Computed values

ordered Cd$_{0.75}$Hg$_{0.25}$S [P$\bar{4}$3m] by PBEsol+D3(BJ) => calculated direct band gap 0.606 eV
beryllium cadmium oxide (BeCdO$_2$) [I$\bar{4}$2d], external pressure of 6 GPa by hybrid DFT (HSE06) => calculated direct band gap 3.111 eV
SrAgSeCl [P4/nmm] by hybrid DFT (HSE06) => calculated direct band gap 2.040 eV
copper indium gallium sulfide (Cu$_2$InGaS$_4$) [I$\bar{4}$] by DFT (LDA) => calculated direct band gap 0.310 eV
In2AlGaSe4 [Cm] by DFT (PBEsol) => calculated direct band gap 0.428 eV
AgAlTe$_2$ (silver aluminium telluride) [Pmn2$_1$] by hybrid DFT (HSE06) => calculated direct band gap 0.771 eV [experiment: AgAlTe2 (chalcopyrite, I-42d): band gap = 2.2 eV]
cesium sodium telluride (CsNaTe) [P$\bar{6}$m2] by AM05 => calculated direct band gap 1.743 eV
MgAl2Se4 [R-3m] by BEEF-vdW => calculated direct band gap 1.142 eV
SrSnSeO$_6$ [P312], lattice fixed to that of CaSnSeO$_6$ by r²SCANh => calculated direct band gap 4.302 eV
Tl$_2$HSBr [P2$_1$/m], -2% uniaxial deformation along [100] by DFT (r2SCAN) => calculated direct band gap 2.200 eV
barium zirconium titanium oxide (Ba$_2$ZrTiO$_6$) [C2/m], lattice fixed to that of Sr$_2$ZrTiO$_6$ by revPBE0 => calculated direct band gap 4.824 eV
ZrHf2S3Se3 [P3m1] by optB88-vdW => calculated direct band gap 1.253 eV
KScO2 [R3m] by MN15-L => calculated direct band gap 4.561 eV
scandium bismuth sulfide (ScBiS$_3$) [R3c] by r²SCAN+D3(BJ)-ATM => calculated direct band gap 1.920 eV
BeZn4Se2Te3 [Cm], at 1 GPa by evGW0@r²SCAN => calculated direct band gap 2.692 eV
strontium cadmium oxide (SrCd$_3$O$_4$) [Pm$\bar{3}$m], lattice fixed to that of SrCa$_3$O$_4$ by HISS+SOC => calculated direct band gap 2.435 eV